First-principles data

crystal	symmetry	theory	EFG tensor eigenvalue Vzz for Rb [×10²¹ V/m²]	asymmetry parameter η of the Rb EFG tensor	Rb NQCC (absolute value) [MHz]	highest nuclear quadrupole resonance frequency of rubidium [MHz]	EFG tensor eigenvalue Vzz for Tl [×10²¹ V/m²]	asymmetry parameter η of the Tl EFG tensor
RbTlFeCl5	C2/c	r2SCAN+U+rVV10	-5.95	0.17	19.2	9.64	-27.7	0.30